First-principles data

orthorhombic NiGe(110) surface, t_film = 8.7 Å by DFT (PBEsol) -> mean distance to the nearest neighbour 2.288 Å, distance between the film's outermost nuclei 7.845 Å, shortest distance between two atoms 2.237 Å
B1 HfN by MACE-MPA-0 (machine-learned potential) -> longitudinal speed of sound in a polycrystal 5.757 km/s, transverse speed of sound in a polycrystal 3.061 km/s, elastic Debye temperature 449.2 K [experiment: Debye temperature 421 K (B1, calorimetric, computed per mole of metal atoms, not per mole of all atoms, low-temperature specific heat)]
V13W3 (Amm2), Mo substituting for W (next to 12 V and 2 W), 1 in 6 by MS1 -> density of states within about 0.4 eV of the Fermi level 1.399 states/eV per atom
InZnPd₄Sc₂ (R3̄m, no. 166), Sn_In defect, sublattice concentration 1/4 by r2SCAN meta-GGA -> lattice constant a 4.540 Å, lattice constant c 22.34 Å, mean distance from the doped site to its 8 nearest neighbours 2.823 Å, change in volume per atom 0.017 %
Co₂FeGe₂ (Pmma, no. 51), Zn_Co defect (11-fold site), sublattice concentration 1/12 by MACE-MPA-0 (machine-learned potential) -> substitution energy 0.82 eV
BiMn₂Te (P6̄m2, no. 187) by HSE12 -> largest spin moment on one atom 4.307 μB
SnPt₂La₅ (Fmmm, no. 69), K_La defect (3-fold site), sublattice concentration 1/20 by r2SCAN meta-GGA -> lattice constant a 11.71 Å, lattice constant b 11.69 Å, lattice constant c 14.06 Å, mean distance from the doped site to its 3 nearest neighbours 3.400 Å, change in volume per atom 0.642 %
Co₆BSn₂ (Fm3̄m, no. 225) by r2SCAN meta-GGA -> density of states within about 0.4 eV of the Fermi level 0.891 states/eV per atom, spin polarisation near the Fermi level -45.52 %, shear modulus (Hill average) 80.35 GPa, Young's modulus (Hill average) 212.8 GPa, elastic constant C11 274.7 GPa, elastic constant C12 165.8 GPa